Formula, Space group, Case, Theory, Remark, net magnetic moment of the simulation cell (spin only) [μ_B], Largest on-site spin moment [μ_B]
tetragonal HfZr4Zn3, "P4/mmm, no. 123", "vanadium on the Zr site (next to 4 Hf, 4 Zn and 4 Zr), sublattice concentration 1/16", r2SCAN, doubtful, 2.126, 2.311
YGaAl6N8, P-42m, "Ba substituting for Y, 1 in 4", r2SCAN, -, 1, 0.157
Rb2CdSe2O6, R-3m, "As substituting for O, 1 in 24", TM, -, 1, 0.377
Tl4SiS4, Cc, "Cd substituting for Tl (site 1 of 4), 6.25% Cd", LDA, -, 0.927, 0.334
tetragonal Fr2LuAgBr6, "I4/mmm, no. 139", "S on the Br site, sublattice concentration 1/18", PBEsol, -, 1, 0.423
rhombohedral ScIn2AlN4, "R-3m, no. 166", "neutral N-site vacancy (next to 3 In and 3 Sc), calculated in a cell of 32 atoms", vdW-DF, "doubtful: the moment doesn't fit the electron count, so bands are partly filled on this k-mesh", 0.899, 0.174
rhombohedral MgSc2MoO6, "R3, no. 146", "neutral Mg on the Sc site (site 1 of 2), calculated in a cell of 40 atoms", r2SCAN, -, 7, 1.186
Bi2Sb4SeTe8, -, "neutral Se on the Sb site (site 3 of 4) in a sheet, calculated in a cell of 30 atoms", LDA, doubtful, 0.333, 0.054